DFT results

Calculations on MoO2(C2H4)F adsorbed on the Mo (110) facet with RPBE//rev-vdW-DF2 (remark: the same calculation in rev-vdW-DF2 missed its lab check) yield a formation energy with Mo(s), CH4(g), HF(g), H2O(g) and H2(g) as reference species of -0.66 eV. Calculations on cyclo[C(CH(CH3)2)CHCC(CH3)(O)CHCH] adsorbate on the (10-15) surface of ruthenium with r2SCAN+rVV10//rev-vdW-DF2 (remark: the same calculation in rev-vdW-DF2 missed its lab check) yield a formation energy E_f with respect to gaseous CH4, H2O and H2 of 7.58 eV.